ZrTi₂NbO₈ in #2; PBE; net magnetic moment 0.06 μB/atom
L12 NiPt₃; WC (remark: not the ground state; doubtful); net magnetic moment 0.30 μB/atom